BLYP run on AlNbO4 (I-4m2), neutral Nb-on-Al antisite, 30-atom cell finished: theoretical largest energy gap near the Fermi level = 2.277 eV, theoretical highest occupied to lowest unoccupied eigenvalue gap = 0.000 eV
MACE-MPA-0 (machine-learned potential) run on Na2LiN3C3O3 (Cm) (remark: doubtful: the cell and its end members may not have kept one structure) finished: formation energy referenced to the R3m phases of NaNCO and LiNCO = -1.949 meV/atom
PBE run on RuCuAl4 (R-3m), (11-20) surface, 4.1 Å film finished: mean nearest-neighbor separation = 2.463 Å, film thickness measured between the outermost atomic centers = 2.182 Å, shortest nearest-neighbor distance = 2.422 Å
PET-OMat-S (machine-learned potential) run on gallium arsenide (GaAs) (I-4m2), As(i)×, As-rich chemical potentials, 32 atoms per supercell, biaxial ε_∥ = -2% in (001) finished: formation energy E_f = 3.25 eV
PBEsol+D3(BJ) run on aluminum nitride (AlN) (F-43m), (110) face, 7.7 Å thick film finished: CBM depth below vacuum = 3.20 eV [observed: AlN (phase not stated): electron affinity 1.9 eV (clean surface, approximate)]
PBE run on BaCaF2Cl2 (Imma) finished: average distance from Ba to its 4 nearest neighbors = 2.721 Å
PBEsol run on mercury gallium aluminum telluride (HgGaAlTe4) (C2) finished: reciprocal of the direction-averaged inverse hole effective mass = 0.209 m₀
GFN1-xTB (tight binding) run on ordered Si0.5Ge0.5 (P3m1), V(Ge)× (site 1 of 6), cell size N_atoms = 36 finished: theoretical highest occupied to lowest unoccupied eigenvalue gap = 0.000 eV
PBEsol run on Mg-Pb compound MgPb (R-3m), (11-20) face, 8.9 Å thick film finished: work function Φ = 3.73 eV
r2SCAN run on MnAl2O4 spinel (Fd-3m), neutral Mn vacancy, 56-atom cell, from the pure elements finished: formation energy E_f = 5.26 eV
PET-OMat-S (machine-learned potential) run on tantalum titanium niobium boride (Ta2TiNbB4) (P2/m) finished: mean atomic volume = 12.0 Å³ per atom
PBE run on scandium indium nitride (Sc2InN3) (I4/mmm), O(N) (next to 4 In and 2 Sc), 1-in-15 replacement finished: a = 3.244 Å, c = 13.70 Å, average distance from the dopant site to its 6 nearest neighbors = 2.351 Å, change in average atomic volume = 0.002 %
PBEsol run on WV6N7 (R-3), neutral N interstitial, 28-atom cell, from the pure elements finished: formation energy E_f = 4.06 eV
PBEsol run on NaLiTaNbS6 (R3) finished: formation energy referenced to the R3 phases of Li2TaNbS6 and Na2TaNbS6 = 8.575 meV/atom
GFN1-xTB (tight binding) run on NbWS2Se2 (P-6m2) finished: mean atomic volume = 17.3 Å³ per atom
PBE run on sodium zinc antimonide (NaZnSb), (100) surface slab, with a thickness of about 9 Å finished: CBM depth below vacuum = 3.30 eV
PBE run on bcc tantalum (110), 7.0 Å thick film finished: DOS near E_F (about ±0.2 eV) = 1.371 states/eV per atom
r2SCAN run on ordered Sn0.5Ge0.5 (10-10) (P-3m1), H-terminated 11.1 Å slab (remark: doubtful) finished: DOS near E_F (about ±0.2 eV) = 0.045 states/eV per atom
r2SCAN run on InAlNSb (R3m), V(In)×, 28-atom host supercell, chemical potentials taken from the elemental phases finished: formation energy E_f = 1.24 eV
PBEsol run on titanium niobium silicide (TiNbSi4) (Amm2) finished: ΔH_f = -0.59 eV per atom
PBEsol run on LuCrO3 (Pnma) (remark: not the ground state) finished: mean atomic volume = 10.5 Å³ per atom
PBEsol run on In2GaAlO6 (Cm), Cd substituting for In (4-fold site), 1 in 6 finished: substitutional energy = 2.87 eV
PBEsol run on Mg6S5Se (P3m1), Sb substituting for Se, 1 in 4 (remark: doubtful: the moment doesn't fit the electron count, so bands are partly filled on this k-mesh) finished: M_tot per cell = 0.778 μB, highest spin moment of any atom = 0.217 μB
WC run on copper indium aluminum oxide (Cu2InAlO4) (P-6m2), N(O) (site 4 of 4), with 4.17% nitrogen finished: theoretical largest energy gap near the Fermi level = 0.240 eV, theoretical highest occupied to lowest unoccupied eigenvalue gap = 0.000 eV
PBE run on indium gallium aluminum nitride (InGa3Al2N6) (P3m1), S(N) (next to 4 Al), 1-in-18 replacement finished: theoretical highest occupied to lowest unoccupied eigenvalue gap = 0.000 eV
SevenNet-0 (machine-learned potential) run on ordered Hf0.5Zr0.5Si (010) (Pmc2_1), 10.6 Å thick film finished: surface energy per unit area = 2.11 J m-2
r2SCAN run on Zn2SSe (P3m1), Sb substituting for Se (site 2 of 4), 8.33% Sb finished: a = 3.907 Å, c = 25.80 Å, average distance from the dopant site to its 4 nearest neighbors = 2.551 Å, change in average atomic volume = 0.939 %
Stillinger-Weber (force field) run on Hg2Zn3S4Se (R3m) finished: frequency of the lowest Γ-point optical mode (negative values denote imaginary frequencies) = 35.51 cm-1
B3LYP run on AlTaN2O (010) (Cc), 12.2 Å thick film finished: theoretical E_g^dir = 2.745 eV
HSE06 run on GeSiN2O (Cm) finished: theoretical largest energy gap near the Fermi level = 5.208 eV, theoretical highest occupied to lowest unoccupied eigenvalue gap = 5.208 eV
PBEsol run on magnesium zirconium antimonide (MgZrSb2) (R-3m), (11-20) face, 6.0 Å thick film finished: mean nearest-neighbor separation = 2.868 Å, film thickness measured between the outermost atomic centers = 4.462 Å, shortest nearest-neighbor distance = 2.816 Å
rigid-ion Morse (force field) run on magnesium metasilicate (MgSiO3) (C2/m) finished: bulk modulus K = 145 GPa [observed: MgSiO3 (orthorhombic perovskite, Pnma): bulk modulus 254 GPa]